Li2SbSe3 (C2/m, #12); r²SCAN; average Li Bader charge 0.90 e; average Sb Bader charge 1.17 e; average Se Bader charge -0.99 e
La2AuSn8 (P4/mmm, #123); r²SCAN; average La Bader charge 1.34 e; average Au Bader charge -0.84 e; average Sn Bader charge -0.23 e
La3PdCu3 (Imm2, #44); r²SCAN; average La Bader charge 1.25 e; average Pd Bader charge -1.14 e; average Cu Bader charge -0.87 e
V5Mn4Pd (P4/mmm, #123); r²SCAN; average V Bader charge 0.67 e; average Mn Bader charge -0.58 e; average Pd Bader charge -1.05 e
FeZrSbO6 (P312, #149); r2SCAN+U; average Fe Bader charge 1.95 e; average Zr Bader charge 2.76 e; average Sb Bader charge 3.08 e; average O Bader charge -1.30 e
YScPt6 (P4/mmm, #123); r²SCAN; average Y Bader charge 1.79 e; average Sc Bader charge 1.72 e; average Pt Bader charge -0.59 e
Cs2Ni2PdS4 (Fmmm, #69); r2SCAN+rVV10; average Cs Bader charge 0.80 e; average Ni Bader charge 0.50 e; average Pd Bader charge 0.23 e; average S Bader charge -0.71 e
ZrNi (Pnma, #62); r²SCAN; average Zr Bader charge 1.43 e; average Ni Bader charge -1.43 e
BaSrSb (F-43m, #216); r2SCAN+rVV10; average Ba Bader charge 1.09 e; average Sr Bader charge 1.28 e; average Sb Bader charge -2.37 e
Fe3Ni12Ru (P4/mmm, #123); r²SCAN; average Fe Bader charge 0.52 e; average Ni Bader charge -0.13 e; average Ru Bader charge -0.05 e
Mg4PtAg2 (R-3m); r²SCAN; average Mg Bader charge 1.53 e; average Pt Bader charge -2.44 e; average Ag Bader charge -1.84 e
Zn5Al (P4/mmm, #123); r²SCAN; average Zn Bader charge -0.09 e; average Al Bader charge 0.43 e
NaTeI4 (I-4m2); r2SCAN+rVV10; average Na Bader charge 0.85 e; average Te Bader charge 0.60 e; average I Bader charge -0.36 e
C2H10ClN2O2P (P21, #4); r2SCAN+rVV10; average C Bader charge -0.35 e; average H Bader charge 0.34 e; average P Bader charge 3.46 e; average O Bader charge -1.53 e; average N Bader charge -1.16 e; average Cl Bader charge -0.77 e
Er5Bi3 (Pnma); r2SCAN+rVV10; average Er Bader charge 1.12 e; average Bi Bader charge -1.87 e
ScFe2GeC (Cmcm, #63); r²SCAN; average Sc Bader charge 1.73 e; average Fe Bader charge 0.23 e; average Ge Bader charge -0.66 e; average C Bader charge -1.53 e